DFT results

Crystal  System  Method  Remark  Result
bare alpha-Al2O3(0001)  reaction Al* + BCl3(g) → [1 B in Al's place]* + AlCl3(g) at a top Al atom (originally bonded to 3 O), 1.37 nm² cell  rev-vdW-DF2//r²SCAN+rVV10  not checked against measurements  reaction energy of the conversion -1.66 eV
gas-phase oxidative addition IrCp(CO) + H2 → IrH2Cp(CO)  -  ωB97X-D3(BJ)  -  reaction entropy at 298 K and 1 bar -138.4 J/(mol K); zero-point contribution to the reaction enthalpy 21.3 kJ/mol